First-principles data

FeScCl6, nanosheet
functional: DFT-HSE06
electron affinity: 5.61 eV

ScSbSeTe2, nanosheet, uniaxial ε = -1% along the shortest lattice translation
functional: DFT-PBE
remark: doubtful
electron affinity: 4.94 eV

GeS (germanium(II) sulfide), nanosheet, keeping the GeSe lattice
functional: DFT-PBE
electron affinity: 3.53 eV

HfSTe, nanosheet, -0.5% in-plane biaxial strain
functional: DFT-HSE06
remark: doubtful
electron affinity: 4.59 eV

ordered Sn0.5Ge0.5Sb2Se4, nanosheet
functional: DFT-r2SCAN
remark: doubtful
electron affinity: 5.66 eV

PtZrS4, nanosheet, +2% in-plane uniaxial strain perpendicular to the shortest lattice vector
functional: DFT-PBE
electron affinity: 5.31 eV

HfSSe, sheet
functional: HSE06@PBE
electron affinity: 4.78 eV

AlCl3 (aluminum trichloride), nanosheet, -1% in-plane biaxial strain
functional: HSE06@PBE
electron affinity: 1.74 eV